{"formula": "amorphous oxide of In and Ga in the atomic ratio 1:5", "case": "H atom (no metal; nearest O at 2.12 and 2.59 Å) with the most spin in its sphere at interstitial H (charge 0; as unbonded H; nearest metals Ga at 2.2 Å, Ga at 2.9 Å, Ga at 3.0 Å, Ga at 3.1 Å and Ga at 3.1 Å)", "xc": "LAK on r2SCAN geometries", "remark": "a learned potential made the glass; this form is never the stable one in HSE06", "isotropic ¹H HFCC [MHz]": 1237, "principal hyperfine parameter Aii of ¹H (smallest in magnitude) [MHz]": 1232, "¹H A-tensor principal value (middle by absolute value) [MHz]": 1236, "largest-magnitude eigenvalue of the ¹H hyperfine matrix [MHz]": 1243}
{"formula": "amorphous oxide of In and Zn in the atomic ratio 1:3", "case": "H atom (neighbours Zn at 1.74 Å (which has 3 O), Zn at 1.85 Å (4 O), In at 2.13 Å (6 O); nearest O at 2.18 and 2.34 Å) with the most spin in its sphere at interstitial H (charge 0; as H on metal; nearest metals Zn at 1.7 Å, Zn at 1.9 Å, In at 2.1 Å, In at 2.7 Å and Zn at 3.1 Å)", "xc": "HSE06 on r2SCAN geometries", "remark": "a learned potential made the glass; the structure isn't a minimum in HSE06; this form is never the stable one in HSE06", "isotropic ¹H HFCC [MHz]": 776, "principal hyperfine parameter Aii of ¹H (smallest in magnitude) [MHz]": 771, "¹H A-tensor principal value (middle by absolute value) [MHz]": 778, "largest-magnitude eigenvalue of the ¹H hyperfine matrix [MHz]": 779}
{"formula": "amorphous InGaZnO4 cooled from the melt at 3 K/ps", "case": "H atom (neighbours In at 1.81 Å (which has 5 O), Zn at 1.81 Å (4 O); nearest O at 2.63 and 2.86 Å) at an O vacancy holding one H (charge 0; as H on metal; the missing O was bonded to 1 In, 1 Ga and 1 Zn; nearest metals Zn at 1.7 Å, In at 2.0 Å, Ga at 2.4 Å, Ga at 3.4 Å and Ga at 3.6 Å)", "xc": "r2SCAN meta-GGA", "remark": "not checked against measurements; a learned potential made the glass; this form is never the stable one in HSE06", "isotropic ¹H HFCC [MHz]": 7.1, "principal hyperfine parameter Aii of ¹H (smallest in magnitude) [MHz]": 6.1, "¹H A-tensor principal value (middle by absolute value) [MHz]": 6.6, "largest-magnitude eigenvalue of the ¹H hyperfine matrix [MHz]": 8.7}
{"formula": "a-InGaZnO (In:Ga:Zn = 3:1:1)", "case": "H that isn't a hydroxyl's at an O vacancy holding one H (charge 0; with one electron trapped on metals)", "xc": "HSE06 on r2SCAN geometries", "remark": "not checked against measurements; a learned potential made the glass; such forms are almost never the stable ones; most sites may ionize in a larger cell", "mean ¹H Fermi contact hyperfine coupling across 5 sites [MHz]": 70, "¹H isotropic hyperfine coupling a_iso (lowest of 5 sites) [MHz]": 23, "A_iso(¹H) (maximum of 5 sites) [MHz]": 111, "1σ dispersion in the isotropic part of the ¹H hyperfine tensor over 5 sites [MHz]": 37}
{"formula": "amorphous In-Ga-Zn oxide (In:Ga:Zn = 1:4:1)", "case": "H atom (neighbours Ga at 1.57 Å (which has 3 O), Zn at 1.66 Å (4 O); nearest O at 2.24 and 2.65 Å) at an O vacancy holding one H (charge 0; as H on metal; the missing O was bonded to 1 In, 2 Ga and 1 Zn; nearest metals Ga at 1.8 Å, Zn at 2.1 Å, In at 2.3 Å, Ga at 2.5 Å and Ga at 3.5 Å)", "xc": "r2SCAN meta-GGA", "remark": "not checked against measurements; a learned potential made the glass; it may ionize in a larger cell; this form is never the stable one in HSE06", "isotropic ¹H HFCC [MHz]": 10.1, "principal hyperfine parameter Aii of ¹H (smallest in magnitude) [MHz]": 8.8, "¹H A-tensor principal value (middle by absolute value) [MHz]": 8.9, "largest-magnitude eigenvalue of the ¹H hyperfine matrix [MHz]": 12.7}
{"formula": "amorphous In-Ga-Zn oxide (In:Ga:Zn = 5:1:6)", "case": "H atom (neighbours Zn at 1.70 Å (which has 4 O), In at 2.28 Å (4 O); nearest O at 2.39 and 2.46 Å) with the most spin in its sphere at interstitial H (charge 0; as H on metal; nearest metals Zn at 1.7 Å, In at 2.3 Å, In at 2.5 Å, In at 3.1 Å and Zn at 3.2 Å)", "xc": "HSE06 on r2SCAN geometries", "remark": "a learned potential made the glass; the structure isn't a minimum in HSE06; this form is never the stable one in HSE06", "isotropic ¹H HFCC [MHz]": 886, "principal hyperfine parameter Aii of ¹H (smallest in magnitude) [MHz]": 884, "¹H A-tensor principal value (middle by absolute value) [MHz]": 886, "largest-magnitude eigenvalue of the ¹H hyperfine matrix [MHz]": 888}
{"formula": "a-InGaZnO (In:Ga:Zn = 1:1:4)", "case": "H atom (neighbours Zn at 1.64 Å (which has 3 O), Zn at 1.73 Å (4 O); nearest O at 2.68 and 2.73 Å) at an O vacancy holding one H (charge 0; as H on metal; the missing O was bonded to 4 Zn; nearest metals Zn at 1.5 Å, Zn at 2.3 Å, Zn at 2.9 Å, Zn at 3.1 Å and Zn at 3.2 Å)", "xc": "LAK on r2SCAN geometries", "remark": "not checked against measurements; a learned potential made the glass; it may ionize in a larger cell; this form is never the stable one in HSE06", "isotropic ¹H HFCC [MHz]": 22.4, "principal hyperfine parameter Aii of ¹H (smallest in magnitude) [MHz]": 20.8, "¹H A-tensor principal value (middle by absolute value) [MHz]": 21.2, "largest-magnitude eigenvalue of the ¹H hyperfine matrix [MHz]": 25.3}
{"formula": "Ga2O3 in the amorphous phase", "case": "hydroxyl's H at interstitial H (charge 0; with one electron trapped on metals)", "xc": "HSE06 on r2SCAN geometries", "remark": "not checked against measurements; a learned potential made the glass; such forms are almost never the stable ones; some sites may ionize in a larger cell", "mean ¹H Fermi contact hyperfine coupling across 4 sites [MHz]": -13, "¹H isotropic hyperfine coupling a_iso (lowest of 4 sites) [MHz]": -21, "A_iso(¹H) (maximum of 4 sites) [MHz]": -6, "1σ dispersion in the isotropic part of the ¹H hyperfine tensor over 4 sites [MHz]": 6.00}
{"formula": "a-InGaZnO (In:Ga:Zn = 1:2:1)", "case": "H atom (neighbours Ga at 1.62 Å (which has 3 O), In at 2.01 Å (4 O); nearest O at 2.51 and 2.69 Å) at an O vacancy holding one H (charge 0; as H on metal; the missing O was bonded to 1 In, 1 Ga and 1 Zn; nearest metals Ga at 1.8 Å, In at 2.1 Å, Zn at 2.5 Å, Ga at 2.9 Å and Zn at 3.1 Å)", "xc": "LAK on r2SCAN geometries", "remark": "not checked against measurements; a learned potential made the glass; it may ionize in a larger cell; this form is never the stable one in HSE06", "isotropic ¹H HFCC [MHz]": 41.7, "principal hyperfine parameter Aii of ¹H (smallest in magnitude) [MHz]": 36.4, "¹H A-tensor principal value (middle by absolute value) [MHz]": 36.7, "largest-magnitude eigenvalue of the ¹H hyperfine matrix [MHz]": 52.1}
{"formula": "a-InGaZnO (In:Ga:Zn = 1:3:6)", "case": "H atom (neighbours Zn at 1.73 Å (which has 3 O), Ga at 1.85 Å (3 O); nearest O at 2.55 and 2.77 Å) at an O vacancy holding one H (charge 0; as H on metal; the missing O was bonded to 1 Ga and 3 Zn; nearest metals Ga at 1.8 Å, Zn at 1.9 Å, Zn at 2.4 Å, Zn at 2.7 Å and Ga at 2.9 Å)", "xc": "HSE06 on r2SCAN geometries", "remark": "not checked against measurements; a learned potential made the glass; it may ionize in a larger cell; this form is never the stable one in HSE06", "isotropic ¹H HFCC [MHz]": 79.9, "principal hyperfine parameter Aii of ¹H (smallest in magnitude) [MHz]": 73.7, "¹H A-tensor principal value (middle by absolute value) [MHz]": 74.6, "largest-magnitude eigenvalue of the ¹H hyperfine matrix [MHz]": 91.5}
{"formula": "amorphous oxide of Ga and Zn in the atomic ratio 1:1", "case": "H atom (neighbours Ga at 1.70 Å (which has 3 O), Zn at 1.70 Å (3 O); nearest O at 2.61 and 2.76 Å) at an O vacancy holding one H (charge 0; as H on metal; the missing O was bonded to 2 Ga and 2 Zn; nearest metals Zn at 1.9 Å, Ga at 2.1 Å, Ga at 2.1 Å, Zn at 2.3 Å and Zn at 3.2 Å)", "xc": "HSE06 on r2SCAN geometries", "remark": "not checked against measurements; a learned potential made the glass; this form is never the stable one in HSE06", "isotropic ¹H HFCC [MHz]": 24.8, "principal hyperfine parameter Aii of ¹H (smallest in magnitude) [MHz]": 22.0, "¹H A-tensor principal value (middle by absolute value) [MHz]": 22.3, "largest-magnitude eigenvalue of the ¹H hyperfine matrix [MHz]": 30.2}
{"formula": "amorphous In-Zn oxide (In:Zn = 1:5)", "case": "H atom (neighbours Zn at 1.71 Å (which has 3 O), Zn at 1.82 Å (4 O), Zn at 2.12 Å (4 O); nearest O at 2.51 and 2.62 Å) at interstitial H (charge 0; as H on metal; nearest metals Zn at 1.7 Å, Zn at 1.8 Å, Zn at 2.1 Å, Zn at 3.0 Å and Zn at 3.1 Å)", "xc": "r2SCAN meta-GGA", "remark": "a learned potential made the glass; the structure isn't a minimum in HSE06; this form is never the stable one in HSE06", "isotropic ¹H HFCC [MHz]": 445, "principal hyperfine parameter Aii of ¹H (smallest in magnitude) [MHz]": 444, "¹H A-tensor principal value (middle by absolute value) [MHz]": 445, "largest-magnitude eigenvalue of the ¹H hyperfine matrix [MHz]": 448}
{"formula": "a-InGaZnO (In:Ga:Zn = 2:1:3)", "case": "H that isn't a hydroxyl's at an O vacancy holding one H (charge 0; with one electron trapped on metals)", "xc": "r2SCAN meta-GGA", "remark": "not checked against measurements; a learned potential made the glass; such forms are almost never the stable ones; most sites may ionize in a larger cell", "mean ¹H Fermi contact hyperfine coupling across 6 sites [MHz]": 61, "¹H isotropic hyperfine coupling a_iso (lowest of 6 sites) [MHz]": 16, "A_iso(¹H) (maximum of 6 sites) [MHz]": 131, "1σ dispersion in the isotropic part of the ¹H hyperfine tensor over 6 sites [MHz]": 47}
{"formula": "amorphous oxide of Ga and Zn in the atomic ratio 1:2", "case": "H atom (neighbours Zn at 1.85 Å (which has 4 O), Zn at 1.86 Å (4 O); nearest O at 2.37 and 2.47 Å) with the most spin in its sphere at interstitial H (charge 0; as H on metal; nearest metals Zn at 1.9 Å, Zn at 1.9 Å, Zn at 2.8 Å, Ga at 2.9 Å and Ga at 3.4 Å)", "xc": "r2SCAN meta-GGA", "remark": "a learned potential made the glass; the structure isn't a minimum in HSE06; this form is never the stable one in HSE06", "isotropic ¹H HFCC [MHz]": 910, "principal hyperfine parameter Aii of ¹H (smallest in magnitude) [MHz]": 908, "¹H A-tensor principal value (middle by absolute value) [MHz]": 909, "largest-magnitude eigenvalue of the ¹H hyperfine matrix [MHz]": 913}
{"formula": "a-InGaZnO (In:Ga:Zn = 1:3:2)", "case": "H atom (neighbours Zn at 1.94 Å (which has 4 O), In at 2.17 Å (5 O); nearest O at 2.21 and 2.25 Å) with the most spin in its sphere at interstitial H (charge 0; as H on metal; nearest metals Zn at 1.9 Å, In at 2.2 Å, Ga at 2.2 Å, Ga at 3.1 Å and Ga at 3.3 Å)", "xc": "HSE06 on r2SCAN geometries", "remark": "a learned potential made the glass; the structure isn't a minimum in HSE06; this form is never the stable one in HSE06", "isotropic ¹H HFCC [MHz]": 1059, "principal hyperfine parameter Aii of ¹H (smallest in magnitude) [MHz]": 1055, "¹H A-tensor principal value (middle by absolute value) [MHz]": 1060, "largest-magnitude eigenvalue of the ¹H hyperfine matrix [MHz]": 1062}
{"formula": "a-InGaZnO (In:Ga:Zn = 1:1:2)", "case": "H that isn't a hydroxyl's at an O vacancy holding one H (charge 0; with one electron trapped on metals)", "xc": "HSE06 on r2SCAN geometries", "remark": "not checked against measurements; a learned potential made the glass; such forms are almost never the stable ones; most sites may ionize in a larger cell", "mean ¹H Fermi contact hyperfine coupling across 12 sites [MHz]": 25, "¹H isotropic hyperfine coupling a_iso (lowest of 12 sites) [MHz]": 3, "A_iso(¹H) (maximum of 12 sites) [MHz]": 114, "1σ dispersion in the isotropic part of the ¹H hyperfine tensor over 12 sites [MHz]": 32}